Calculated properties

Calculations on randomly placed Ag atoms on Rh sites in Rh (Fm-3m) (5.8 per 100 lattice sites) with PBEsol yield a typical spacing from one silver atom to the closest other silver atom of 3.41 Å, a typical distance d(Ag–Rh) to the closest Rh atom of 2.70 Å and a typical spacing from one rhodium atom to the closest other rhodium atom of 2.64 Å.
Calculations on an O atom (bonded to 3 In and 1 Zn; 2.42 Å from the defect) at an O vacancy with one H 4.4 Å away (charge -1; as H on metal; the missing O was bonded to 2 In and 2 Zn; the metals nearest to the vacant site are In at 1.8 Å, In at 2.0 Å, Zn at 2.2 Å, Zn at 3.2 Å and In at 3.5 Å) in a-InZnO (In:Zn = 2:1) with r2SCAN (remark: not checked against measurements; a learned potential made the glass; the structure isn't a minimum in HSE06; it may ionize in a larger cell; metals trap two of the electrons, and in HSE06 such forms are almost never as stable as charge +1; without the cell's charged background, about 0.2 eV higher per unit of positive charge; with the core hole its sign may differ) yield a ΔE_B(O 1s, initial state) with respect to the pristine-film O average of 0.11 eV and an initial-state chemical shift of the O 1s XPS binding energy from the same atom's defect-free value of 0.01 eV.
Calculations on V_O near the SiO₂/polar-face 4H-SiC interface (model 3) (in a-SiO₂ 1.1 Å from interface 1, the Si-face 4H-SiC(0001)/a-SiO₂ interface, site bound to 2 Si) with HISS (remark: one site in one model; a metastable level in HSE06; the same calculation in HSE06 missed its lab check) yield an ε(+2/+1) − E_VBM, 4H-SiC of 1.06 eV and an ε(+1/0) − E_VBM, 4H-SiC of 0.99 eV.
Calculations on Ta at the fcc Cu Σ9 (114)[11̄0] symmetric tilt GB (one impurity atom per 1.08 nm²) with PBEsol (remark: the same calculation in r2SCAN missed its lab check) yield a solute binding energy at the most stable site relative to a substitutional site in bulk Cu, negative if bound of -0.60 eV.
Calculations on Ru(Me-amd)2(CO)2 adsorbed on Ru(0001) precovered with 3.8 NH per nm² (1.59 nm² cell, Me-amd: N,N'-dimethylacetamidinate) with rev-vdW-DF2 yield a shortest adsorbate-surface Ru-Ru bond length of 2.75 Å, a minimum adsorbate–surface N–Ru distance of 2.14 Å, a minimum adsorbate–surface C–Ru distance of 1.99 Å, a maximum C–N bond distance in the adsorbate of 1.48 Å, a carbon–carbon bond length in the adsorbate of 1.51 Å and a maximum Ru–N bond distance in the adsorbate of 2.21 Å.
With r2SCAN, we obtain for an O atom (neighbours Ga at 1.84 Å (which has 4 O), Ga at 1.87 Å (5 O), In at 2.19 Å (5 O)) in amorphous mixed oxide of indium, gallium and zinc in the atomic proportions 1:4:1 (undefected host, quenched structure no. 4) (remark: not checked against measurements; a learned potential made the glass) a ΔE_B(O 1s, initial state) with respect to the pristine-film O average of 0.06 eV.
With r²SCAN-D4/SMD//B3LYP-D4 with no outer waters, we obtain for the complexation equilibrium [Hg(H₂O)₆]²⁺ + C₅H₇O₂⁻ ⇌ [Hg(C₅H₇O₂)(H₂O)₃]⁺ + 3 H₂O in water (ligand, in any protonation state: acetylacetonate) (remark: the same calculation in ωB97M-V/SMD missed its lab check; the method's mean absolute error on like measurements is 10.1 log units) a log10 K_assoc at T = 25 °C of 19.4.
Calculations on F on O's site next to Ga on Al's site in theta-Al2O3 (C2/m) (charge 0, spin 1/2, on the Al site with 4 O at a mean 1.77 Å and the O site with 3 Al at a mean 1.83 Å, about Cs symmetry, nucleus: O with 3 Al at 1.76 to 1.88 Å, 3.19 Å from the atom with the most spin, mean of 2 alike) with HSE06 (remark: this charge is never the stable one) yield an isotropic part of the ¹⁷O hyperfine tensor of -21.3 MHz, a ¹⁷O anisotropic hfi parameter (A∥ − a)/2 of -2.14 MHz, a ¹⁷O quadrupole coupling constant of 3.15 MHz, an EFG asymmetry (V_xx − V_yy)/V_zz of 0.28, a net unpaired spin inside the atomic Voronoi polyhedron of 0.026 electrons and an integrated s spin density inside the atomic PAW sphere of 0.002 electrons.
With r2SCAN, we obtain for zinc-site arsenic (As(Zn)) in ordered Mg₀.₂₅Zn₀.₇₅Se (#215) (alloy with an ordered atomic arrangement) a number of unpaired electrons (q = +2) of 1, a number of unpaired electrons (q = +1) of 0.0, a number of unpaired electrons (q = 0) of 1, a number of unpaired electrons (q = -1) of 0.0, an As site-projected magnetic moment inside the PAW augmentation sphere, defect charge +2 of 0.07 μB and an As site-projected magnetic moment inside the PAW augmentation sphere, defect charge 0 of 0.34 μB.
With HSE06 at r²SCAN's lattice, we obtain for nitrogen-site carbon (C(N)) in cubic BN (q = +1, C3v) (remark: the structure may be metastable in r2SCAN) a mean separation of the defect's carbon atom from 3 neighbouring boron atoms of 1.554 Å.
With HSE06, we obtain for the oxygen-vacancy pair (O(N)–V(N)) in wurtzite GaN (#186) (charge +1, spin 1/2, about Cs symmetry, nucleus: N with 4 Ga at 1.94 Å, 4.83 Å from the atom with the most spin, mean of 2 alike) a nitrogen-14 hyperfine interaction tensor eigenvalue closest to zero of 14.4 MHz, an intermediate-magnitude principal value of the ¹⁴N hyperfine tensor of 14.5 MHz, a principal ¹⁴N hyperfine coupling constant of largest magnitude of 20.1 MHz and a core-polarization correction to the ¹⁴N Fermi-contact hyperfine coupling of -1.61 MHz.
With r2SCAN, we obtain for nitrogen trapped by the niobium vacancy in CNb (#225) (N with 5 NN Nb, host C off-site, incl. E_f(V_Nb) relative to pure Nb, N uptake from NH₃ giving off H₂) (remark: not checked against measurements; the defect's cell may have distorted, which slightly raises its energy) an energy of solution ΔE_sol (ZPE not included) of 5.52 eV and a dissolution energy including zero-point vibrational energy of 5.08 eV.